Simulation summary

HSE06 run on Mo_S point defect in 1L Janus MoSSe (2H), free-standing (remark: not checked against measurements) finished: defect formation energy (DFE) at q = 0 vs. Mo(bcc) and S(α) = 5.14 eV
r2SCAN+rVV10 run on OH-terminated a-SiO2, 4.1 OH/nm², etch step (*O)3Si(OH) + H2O(g) + H2O(g) → (*O)2Si(OH)2 + *OH + H2O(g) (H2O breaking the Si-O back bond, with a second H2O as the proton's relay), initial d(Si–O) = 1.59, 1.61, 1.64, 1.65 Å at one Si site, 1.45 nm² supercell (remark: one patch of a glass that a learned potential made; one site of one small amorphous model; the surface is metastable, as it has a lower form) finished: Si-O separation at the saddle point (bond formed in the reaction) = 1.78 Å, O-H distance at the transition state (a bond that the reaction forms, shorter of two) = 1.01 Å, O-H distance at the transition state (a bond that the reaction forms, longer of two) = 1.22 Å, O-H interatomic distance at the saddle point, shorter of two bonds the reaction breaks = 1.20 Å, O–H distance at the saddle point, longer of two bonds broken by the reaction = 1.60 Å, Si-O separation at the saddle point (bond broken in the reaction) = 1.83 Å
RPBE on rescaled rev-vdW-DF2 geometries run on diffusion of subsurface O toward the Ru(0001) surface, 1.7 O atoms/nm², from the most stable subsurface site within 2.15 Å of the surface to the most stable surface site finished: ZPE-uncorrected overall barrier = 0.42 eV
r2SCAN run on Hf0.5Zr0.5O2 with the tetragonal P42/nmc structure, on a (011) polar-phase template at +1% epitaxial strain, in its own energetically favored orientation, one Hf16Zr16O64 quasirandom configuration (remark: the same calculation in r2SCAN+rVV10 missed its lab check; linear only in small fields; functionals disagree widely) finished: ⟨ε^S⟩, static relative permittivity = 57.9, clamped static out-of-plane κ for a fourfold axis lying in the film plane = 66.8, smallest principal component of the clamped static dielectric tensor = 17.6, intermediate principal component of the static permittivity tensor (clamped) = 66.8, highest principal component of the static clamped-strain permittivity = 89.4